First-principles data

formula	symmetry	case	method	remark	result
cubic Rb2GeF6	Fm-3m	-	LDA	-	computed E<sub>g</sub> (direct) 6.489 eV
trigonal MoRuIrO<sub>6</sub>	P3m1, no. 156	-	PBEsol+U	-	net magnetization 0.22 μB per atom
rhombohedral Al<sub>4</sub>P<sub>3</sub>As	R-3m, no. 166	-	HSE12s	-	lowest Γ-point phonon frequency excluding acoustic modes (imaginary reported as negative) 82.34 cm⁻¹
rhombohedral CaGeIn<sub>4</sub>Se<sub>8</sub>	R3m, no. 160	-	SevenNet-0 (machine-learned potential)	-	volume 28.9 Å³ per atom
In2S2Te	I41md	-	WC	-	electron effective mass 0.21 m_0
monoclinic KLiBe<sub>2</sub>P<sub>2</sub>	C2/m, no. 12	-	HSE06	-	maximum zone-centre vibrational frequency of the computational cell 660.1 cm⁻¹
tetragonal Mg<sub>2</sub>SSe	P-4m2, no. 115	(100) in-plane biaxial strain of +1.5%	PBEsol	-	volume 24.7 Å³ per atom
SbGa3NAs3	Pm	-	HSE06	without LO-TO splitting	ω<sub>max</sub>(Γ) 581 cm⁻¹
NiTi martensite	-	under +1.2% shear between [100] and [010]	r2SCAN	-	electronic DOS in a window of about ±0.2 eV centered on the Fermi energy 0.503 states/eV per atom; mean magnitude of the group velocity on the Fermi surface 2.686 10⁵ m/s; E<sub>strained</sub> − E<sub>unstrained</sub> 0.573 meV atom⁻¹; shearing stress (τ) 1.117 GPa
monoclinic Cs<sub>2</sub>HgBr<sub>3</sub>Cl	Cm, no. 8	-	r2SCAN	-	D<sub>calc</sub> 4.518 g/cm3; average nearest-neighbour interatomic distance 2.972 Å; lattice parameter along the a axis 16.30 Å; unit-cell edge length b 4.724 Å; lattice angle β of the conventional cell 120.0 °; average Cs-site bond length (7 nearest neighbors) 3.659 Å
rhombohedral Pb<sub>5</sub>S<sub>2</sub>Se<sub>3</sub>	R-3m, no. 166	-	LDA	without LO-TO splitting	ω<sub>max</sub>(Γ) 228 cm⁻¹
monoclinic K<sub>2</sub>CdThTe<sub>3</sub>S	Pm, no. 6	-	r²SCAN+D4	-	hole eff. mass (directional harmonic avg.) 0.656 m_0
triclinic MgBeGe<sub>2</sub>AsP<sub>3</sub>	P1, no. 1	-	PBEsol	-	aggregate compressional wave velocity V<sub>P</sub> 5.991 km s⁻¹; transverse sound velocity v<sub>t</sub> of the polycrystalline aggregate 3.364 km s⁻¹; Debye temperature derived from elastic moduli 409.8 K
hexagonal Nb<sub>3</sub>Co<sub>2</sub>Al<sub>3</sub>	P-62m, no. 189	-	r2SCAN	-	D<sub>calc</sub> 6.444 g/cm3; average nearest-neighbour interatomic distance 2.605 Å; lattice parameter along the a axis 6.845 Å; unit-cell edge length c 3.033 Å; average Al-site bond length (12 nearest neighbors) 2.853 Å
tetragonal In<sub>2</sub>GaAsSb<sub>2</sub>	P-4m2, no. 115	under 6 GPa	r2SCAN	-	lowest Γ-point phonon frequency excluding acoustic modes (imaginary reported as negative) 27.30 cm⁻¹
trigonal Mg<sub>2</sub>Zn<sub>6</sub>S<sub>5</sub>Se<sub>3</sub>	P3m1, no. 156	lattice fixed to that of Cd<sub>2</sub>Zn<sub>6</sub>S<sub>5</sub>Se<sub>3</sub>	r2SCAN	-	average nearest-neighbour interatomic distance 2.396 Å; average Mg-site bond length (4 nearest neighbors) 2.509 Å